{"formula": "MgPb4S4Se", "sg": "C2/m", "xc": "PBEsol", "θD from elastic constants [K]": 232.1}
{"formula": "Li2HgSiSSe3", "sg": "Cm", "xc": "PBEsol", "θD from elastic constants [K]": 212.5}
{"formula": "AgTlGeCl6", "sg": "P312", "xc": "HSE06", "θD from elastic constants [K]": 118.3}
{"formula": "ZnGePAs", "sg": "Cc", "xc": "PBEsol", "θD from elastic constants [K]": 367.9}
{"formula": "KScTe2", "sg": "P-3m1", "xc": "PBEsol", "θD from elastic constants [K]": 219.3}
{"formula": "Cs4TeSeS4", "sg": "Cm", "xc": "PET-OMat-S (machine-learned potential)", "θD from elastic constants [K]": 119.3}
{"formula": "CaGeTe2", "sg": "R-3m", "xc": "PBEsol", "θD from elastic constants [K]": 254.4}
{"formula": "GaBP2", "sg": "R3m", "xc": "PBEsol", "θD from elastic constants [K]": 607.1}
{"formula": "HfNbZnIn", "sg": "P4mm", "xc": "PBEsol", "θD from elastic constants [K]": 304.0}
{"formula": "In2Ga2AlSb5", "sg": "Imm2", "xc": "PBEsol", "θD from elastic constants [K]": 230.9}
{"formula": "Ca4O3F2", "sg": "C2/m", "xc": "PBEsol", "θD from elastic constants [K]": 510.9}
{"formula": "CsRb3I8", "sg": "Cm", "xc": "PBEsol", "θD from elastic constants [K]": 79.13}